Calculated properties

tetragonal CdCs<sub>2</sub>I<sub>6</sub>Sn (space group No. 83) (+1.5% biaxial strain parallel to (100)) was studied in PBEsol, where its directionally averaged hole effective mass (harmonic mean) equals 0.336 mₑ. hexagonal Co<sub>3</sub>GePd<sub>3</sub>Si<sub>2</sub> (space group No. 174) was studied in MACE-MPA-0 (machine-learned potential), where its ΔE<sub>f</sub> equals -0.44 eV per atom. orthorhombic BaO<sub>6</sub>SrZr<sub>2</sub> (space group No. 63) (+1.6% biaxial strain parallel to (001)) was studied in mBJ, where its calculated smallest direct gap equals 4.311 eV. WCoCuAl (space group Pmm2) was studied in r2SCAN, where its ΔE<sub>f</sub> equals 0.08 eV per atom. Within rigid-ion Morse (force field), orthorhombic Ca<sub>2</sub>O<sub>6</sub>SnZr (space group No. 25) is found to have a bulk modulus of 150 GPa. A 2D form of MoSeTe was studied in PBEsol (remark: doubtful), where its VBM depth below vacuum equals 4.26 eV. Within MACE-MPA-0 (machine-learned potential), triclinic Ag<sub>2</sub>GaLuO<sub>4</sub> (space group No. 2) (chemically ordered, P-1) is found to have a bulk modulus of 123 GPa. A 2D form of BiSb<sub>5</sub>Se<sub>9</sub> (uniaxial strain of +2.4% in the sheet plane, transverse to the shortest primitive vector, no Poisson relaxation) was studied in PBEsol, where its EA equals 5.15 eV. Within LDA, h-BN (space group P63/mmc) (+1.5% biaxial strain in the (0001) plane, other dimensions held) is found to have a calculated band gap E<sub>g</sub> of 3.19 eV. Experimentally, unstrained BN (hexagonal, P63/mmc) has a band gap of 6.4 eV (approximate). Within PET-OMAD-S+D3(BJ) (machine-learned potential), trigonal CdI<sub>4</sub>Pb (space group No. 156) is found to have a G<sub>VRH</sub> of 9.01 GPa, a modulus of elasticity (Hill average) of 23.68 GPa, a single-crystal elastic constant C11 of 33.72 GPa, a single-crystal elastic constant C12 of 16.68 GPa, a single-crystal elastic constant C13 of 14.53 GPa and a single-crystal elastic constant C33 of 32.30 GPa. L12 GeNi<sub>3</sub> was studied in PBE+rVV10L, where its average Fermi velocity equals 1.641 10⁵ m/s. CdRh2O4 (space group Fd-3m) (on the lattice of ZnRh2O4) was studied in r2SCAN, where its calculated smallest direct gap equals 1.385 eV. Within r²SCAN+rVV10, cubic In<sub>3</sub>Zr (space group No. 221) is found to have a Hill-averaged Poisson ratio of 0.383, an isotropic aggregate V<sub>P</sub> of 3.730 km/s, a speed of sound (shear waves, polycrystal) of 1.627 km/s and an elastic Debye temperature θ<sub>D</sub> of 194.8 K. HfWN2 (space group P3m1) was studied in r2SCAN (remark: doubtful), where its ΔE<sub>f</sub> equals -0.71 eV per atom. Within PET-OMat-S (machine-learned potential), hexagonal BaPbSe<sub>6</sub>V<sub>2</sub> (space group No. 187) (at a pressure of 6 GPa) is found to have a mean atomic volume of 22.3 A^3/atom. Within PBE, monoclinic Co<sub>2</sub>Ge<sub>4</sub>PdPt (space group No. 6) is found to have a mean atomic volume of 15.0 A^3/atom.